DFT results

crystal; case; theory; remark; molecular adsorption energy (negative if bound) [eV]
amino-functionalized HfO2(001) (monoclinic phase, μ-NH2 coverage 3.8/nm², μ-OH coverage 3.8/nm²); RuO4 adsorbed, 1.06 nm² surface unit cell; optB88-vdW//r²SCAN+rVV10; "not checked against measurements; includes a rearrangement of the surface; the slab has a lower form"; -0.86